CsLiHfSe3 (Cmcm)
functional: r²SCAN+rVV10
formation energy from the elements: -1.58 eV/atom

LiCu3ZnSi2S7 (Cc)
functional: r2SCAN meta-GGA
formation energy from the elements: -0.75 eV/atom